With r2SCAN+rVV10, we obtain for the etch step (*N)2(*NH)SiH + HF(g) → (*N)2SiHF···*NH2 (HF adding across the Si-N back bond (to *NH)) on β-Si3N4(0001) surface with 6.0 Si-H and 6.0 NH groups per nm² (1.50 nm² surface cell) a change in the cell's outward dipole (with the products adsorbed, from the surface before the step) of -0.27 e Å.